Calculated properties

formula & space group & case & method & remark & result \\
\hline
K5AuI4 & I4/mmm & - & GGA-PBEsol & - & volume per atom 41.8 A^3/atom \\
K2ZnPbO4 & P2/m & on the lattice of K2CdPbO4 & SevenNet-l3i5 (machine-learned potential) & without LO-TO splitting & ω_max(Γ) 439 cm-1 \\
Ga3Al2P4As & R3m & - & optB88-vdW & - & electron effective mass m* 0.37 m0 \\
HfZrZn2Cu2Al2 & P-4m2 & - & r²SCAN & - & density ρ 7.825 g/cc; avg. NN distance rNN 2.702 Å; a-axis length 4.428 Å; c-axis length 6.293 Å; average distance from the Zn site to its 8 nearest neighbors 2.716 Å \\